| crystal | symmetry | method | remark | result |
|---|---|---|---|---|
| monoclinic Cs₂OsO₂Br₄ | C2/m, #12 | DFT-PBEsol | doubtful: two programs disagree under PBEsol | mean electron mass 1.40 electron masses |
| orthorhombic ZnInAlO₄ | Imma, #74 | DFT-PBEsol | - | elastic Debye temperature 547.8 K |
| AlHfZn4 | P6/mmm | DFT-PBEsol | - | bulk modulus 105 GPa |
| tetragonal VPd₃ | P4/mmm, #123 | SevenNet-0 (machine-learned potential) | - | highest zone-centre vibration of the computed cell 252.3 cm⁻¹ |